Compound  Space group  Case  Theory  Remark  Density of states within about 0.4 eV of the Fermi level [states/eV per atom]
AlZn  P4/nmm  neutral V_Zn center, 32 atoms per supercell  HLE17  doubtful  0.375
SnPtRuSc  I-4m2  -  rev-vdW-DF2  -  0.303